First-principles data

* hydroxylated rutile-SnO2(110) carrying 4.7 terminal OH nm⁻² and 4.7 bridging OH nm⁻², reaction O-H* + SnCl2 → O-SnCl* + HCl (first ligand exchange), 1.29 nm² simulation cell: RPBE//r2SCAN+rVV10 (remark: not checked against measurements; other bonds change too; sensitive to the slab's thickness) adsorption energy of the reactant before it reacts (negative values mean binding) -0.38 eV
* clean InP(001)-2×4 with mixed dimers, reaction H2Se(g) → SeH* + H* (dissociative adsorption; SeH goes to the In atom and H to the P atom) at the two atoms of one dimer (bare In and bare P), 2.77 nm² cell: HSE06-D3(BJ)//r2SCAN+rVV10 (remark: not checked against measurements) ΔE_ads of the pre-reaction complex (negative when bound) -0.65 eV, reaction energy ΔE (separated reactants → product) -1.47 eV
* Si(110), with one H on each top Si atom, etch step (*Si)(*SiH)2SiBr + Br(g) → (*SiH)2SiBr2 + *Si• (Br• breaking the Si-Si back bond), 1.25 nm² cell: HSE06-D3(BJ)//r2SCAN+rVV10 (remark: not checked against measurements; without the halogen atom's spin-orbit coupling) ΔE_ads before reaction (negative if bound) -0.48 eV, reaction energy relative to the separated reactants -1.07 eV
* bare (0001) surface of α-quartz SiO2, capped by siloxane (Si–O–Si) bridges, etch step (*O)SiF3 + HF(g) → *OH + SiF4(g) (HF breaking the last Si-O back bond; once the site has reacted with 3 HF), lateral cell size: 1.44 nm²: r2SCAN+rVV10 (remark: not checked against measurements) ΔE_ads prior to reaction (< 0 when bound) -0.31 eV, ΣE(isolated products) − ΣE(isolated reactants) -0.21 eV, reaction energy E_rxn (separated reactants to separated products, best of the sites sampled) -0.28 eV, energy change on forming the adsorbed products from the separated reactants -0.53 eV, desorption energy E_des of the volatile product 0.32 eV